Simulation summary

crystal; symmetry; system; functional; remark; result
Pb4TiO6; Cc; holes; HSE06 + spin-orbit coupling; -; "peak thermoelectric power factor per relaxation time at 600 K 18 ×10¹⁰ W/(m K² s); peak thermoelectric power factor per relaxation time at 900 K 21 ×10¹⁰ W/(m K² s)"
CdGa4As4Se; R3m; holes; r2SCAN + spin-orbit coupling; The undoped crystal's own electrons and holes change the coefficient by 10 μV/K or more up to 10¹⁸ per cm³ at 900 K, and the second set's often at heavier doping and lower temperature too. Those values hang on the gap, and on giving electrons and holes the same relaxation time. r2SCAN usually makes a gap too narrow. HSE06 gives these bands a gap of 1.04 eV; "peak thermoelectric power factor per relaxation time at 300 K 5.3 ×10¹⁰ W/(m K² s); peak thermoelectric power factor per relaxation time at 600 K 19 ×10¹⁰ W/(m K² s); peak thermoelectric power factor per relaxation time at 900 K 37 ×10¹⁰ W/(m K² s)"
As2TeSe2; C2/m; electrons; HSE06 + spin-orbit coupling; -; peak τ-scaled power factor σS²/τ at 900 K under the constraint abs(S) ≥ 100 μV K⁻¹ 48 ×10¹⁰ W/(m K² s)
La2MgGeO6; R-3; electrons; HSE06 + spin-orbit coupling; -; "peak thermoelectric power factor per relaxation time at 300 K 9.8 ×10¹⁰ W/(m K² s); peak thermoelectric power factor per relaxation time at 600 K 25 ×10¹⁰ W/(m K² s); peak thermoelectric power factor per relaxation time at 900 K 44 ×10¹⁰ W/(m K² s)"
CdC6O4Cl2·3H2O; C2/c; electron transport; r2SCAN + spin-orbit coupling; "The undoped crystal's own electrons and holes change the coefficient by 10 μV/K or more up to 10¹⁸ per cm³ at 900 K, and the second set's often at heavier doping and lower temperature too. Those values hang on the gap, and on giving electrons and holes the same relaxation time. r2SCAN usually makes a gap too narrow. HSE06 gives these bands a gap of 2.11 eV; The electrons are so heavy that they may hop rather than move in bands, which the calculation assumes"; peak thermoelectric power factor per relaxation time at 600 K 5.4 ×10¹⁰ W/(m K² s)
Ba2NbN3; C2/c; holes; r2SCAN + spin-orbit coupling; -; "peak thermoelectric power factor per relaxation time at 300 K 8.3 ×10¹⁰ W/(m K² s); peak thermoelectric power factor per relaxation time at 600 K 13 ×10¹⁰ W/(m K² s)"
Ba4AsPO; Cmcm; holes; r2SCAN + spin-orbit coupling; The undoped crystal's own electrons and holes change the coefficient by 10 μV/K or more up to 10¹⁸ per cm³ at 900 K, and the second set's often at heavier doping and lower temperature too. Those values hang on the gap, and on giving electrons and holes the same relaxation time. r2SCAN usually makes a gap too narrow. HSE06 gives these bands a gap of 1.19 eV; peak thermoelectric power factor per relaxation time at 900 K 39 ×10¹⁰ W/(m K² s)
WMo2Te4Se2; P3m1; electron transport; HSE06 + spin-orbit coupling; -; "peak thermoelectric power factor per relaxation time at 300 K 5.5 ×10¹⁰ W/(m K² s); peak thermoelectric power factor per relaxation time at 600 K 14 ×10¹⁰ W/(m K² s); peak thermoelectric power factor per relaxation time at 900 K 22 ×10¹⁰ W/(m K² s)"
Sn2Sb2Te5; P-3m1; holes; r2SCAN + spin-orbit coupling; The undoped crystal's own electrons and holes change the coefficient by 10 μV/K or more up to 10¹⁹ per cm³ at 300 K, up to 10²⁰ at 600 K and up to 10²⁰ at 900 K, and the second set's often at heavier doping and lower temperature too. Those values hang on the overlap, and on giving electrons and holes the same relaxation time. r2SCAN can close a real gap; "peak thermoelectric power factor per relaxation time at 300 K 14 ×10¹⁰ W/(m K² s); peak thermoelectric power factor per relaxation time at 600 K 25 ×10¹⁰ W/(m K² s); peak thermoelectric power factor per relaxation time at 900 K 26 ×10¹⁰ W/(m K² s)"
2H-copper(I) aluminate; -; electron transport; HSE06 + spin-orbit coupling; -; peak thermoelectric power factor per relaxation time at 600 K 36 ×10¹⁰ W/(m K² s)
Ge3TeSe2; P3m1; electrons; HSE06 + spin-orbit coupling; -; peak τ-scaled power factor σS²/τ at 600 K under the constraint abs(S) ≥ 100 μV K⁻¹ 35 ×10¹⁰ W/(m K² s)
Ba3SrSi2O8; P-3m1; electrons; HSE06 + spin-orbit coupling; -; peak τ-scaled power factor σS²/τ at 300 K under the constraint abs(S) ≥ 100 μV K⁻¹ 8.5 ×10¹⁰ W/(m K² s)
Ca4V2O9; P-3c1; electron transport; r2SCAN + spin-orbit coupling; The electrons are so heavy that they may hop rather than move in bands, which the calculation assumes; "peak thermoelectric power factor per relaxation time at 300 K 8.2 ×10¹⁰ W/(m K² s); peak thermoelectric power factor per relaxation time at 600 K 7.4 ×10¹⁰ W/(m K² s); peak thermoelectric power factor per relaxation time at 900 K 7.0 ×10¹⁰ W/(m K² s)"
Bi3O2Se3; I4/mmm; holes; r2SCAN + spin-orbit coupling; The undoped crystal's own electrons and holes change the coefficient by 10 μV/K or more up to 10¹⁹ per cm³ at 300 K, up to 10²⁰ at 600 K and up to 10²⁰ at 900 K, and the second set's often at heavier doping and lower temperature too. Those values, of which some even have their sign reversed, hang on the gap, and on giving electrons and holes the same relaxation time. r2SCAN usually makes a gap too narrow; peak τ-scaled power factor σS²/τ at 300 K under the constraint abs(S) ≥ 100 μV K⁻¹ 15 ×10¹⁰ W/(m K² s)
Ge3As2Se6; R-3m; holes; HSE06 + spin-orbit coupling; -; "peak thermoelectric power factor per relaxation time at 300 K 19 ×10¹⁰ W/(m K² s); peak thermoelectric power factor per relaxation time at 600 K 47 ×10¹⁰ W/(m K² s); peak thermoelectric power factor per relaxation time at 900 K 66 ×10¹⁰ W/(m K² s)"
TlHgAsS3; Cmce; electrons; r2SCAN + spin-orbit coupling; -; "peak thermoelectric power factor per relaxation time at 300 K 13 ×10¹⁰ W/(m K² s); peak thermoelectric power factor per relaxation time at 600 K 27 ×10¹⁰ W/(m K² s); peak thermoelectric power factor per relaxation time at 900 K 37 ×10¹⁰ W/(m K² s)"
Ge2Sb2Se5; P-3m1; electron transport; HSE06 + spin-orbit coupling; -; peak τ-scaled power factor σS²/τ at 600 K under the constraint abs(S) ≥ 100 μV K⁻¹ 44 ×10¹⁰ W/(m K² s)
CaSn4Se5; Immm; electron transport; r2SCAN + spin-orbit coupling; The undoped crystal's own electrons and holes change the coefficient by 10 μV/K or more up to 10¹⁸ per cm³ at 300 K, up to 10¹⁹ at 600 K and up to 10²⁰ at 900 K, and the second set's often at heavier doping and lower temperature too. Those values, of which some even have their sign reversed, hang on the gap, and on giving electrons and holes the same relaxation time. r2SCAN usually makes a gap too narrow. HSE06 gives these bands a gap of 0.23 eV; "peak τ-scaled power factor σS²/τ at 300 K under the constraint abs(S) ≥ 100 μV K⁻¹ 7.9 ×10¹⁰ W/(m K² s); peak τ-scaled power factor σS²/τ at 900 K under the constraint abs(S) ≥ 100 μV K⁻¹ 50 ×10¹⁰ W/(m K² s)"
La2Ti4O11; C2/c; holes; r2SCAN + spin-orbit coupling; -; "peak thermoelectric power factor per relaxation time at 300 K 12 ×10¹⁰ W/(m K² s); peak thermoelectric power factor per relaxation time at 600 K 15 ×10¹⁰ W/(m K² s); peak thermoelectric power factor per relaxation time at 900 K 16 ×10¹⁰ W/(m K² s)"
La2W3O12; C2/c; holes; HSE06 + spin-orbit coupling; The holes are so heavy that they may hop rather than move in bands, which the calculation assumes; "peak thermoelectric power factor per relaxation time at 300 K 8.3 ×10¹⁰ W/(m K² s); peak thermoelectric power factor per relaxation time at 600 K 11 ×10¹⁰ W/(m K² s); peak thermoelectric power factor per relaxation time at 900 K 11 ×10¹⁰ W/(m K² s)"
Ca4Cu3Zn2P5; P63/mmc; electrons; HSE06 + spin-orbit coupling; -; "peak thermoelectric power factor per relaxation time at 300 K 14 ×10¹⁰ W/(m K² s); peak thermoelectric power factor per relaxation time at 600 K 43 ×10¹⁰ W/(m K² s); peak thermoelectric power factor per relaxation time at 900 K 73 ×10¹⁰ W/(m K² s)"
tungsten sulfide selenide (WSeS); P-3m1; holes; HSE06 + spin-orbit coupling; -; "peak thermoelectric power factor per relaxation time at 300 K 4.3 ×10¹⁰ W/(m K² s); peak thermoelectric power factor per relaxation time at 600 K 9.5 ×10¹⁰ W/(m K² s); peak thermoelectric power factor per relaxation time at 900 K 17 ×10¹⁰ W/(m K² s)"
Ca2Mg2CuP3; P63/mmc; holes; r2SCAN + spin-orbit coupling; The undoped crystal's own electrons and holes change the coefficient by 10 μV/K or more up to 10¹⁹ per cm³ at 900 K, and the second set's often at heavier doping and lower temperature too. Those values hang on the gap, and on giving electrons and holes the same relaxation time. r2SCAN usually makes a gap too narrow. HSE06 gives these bands a gap of 1.15 eV; "peak thermoelectric power factor per relaxation time at 300 K 9.2 ×10¹⁰ W/(m K² s); peak thermoelectric power factor per relaxation time at 600 K 20 ×10¹⁰ W/(m K² s); peak thermoelectric power factor per relaxation time at 900 K 29 ×10¹⁰ W/(m K² s)"
CdBe4Te5; I-4m2; electron transport; HSE06 + spin-orbit coupling; -; peak τ-scaled power factor σS²/τ at 300 K under the constraint abs(S) ≥ 100 μV K⁻¹ 9.4 ×10¹⁰ W/(m K² s)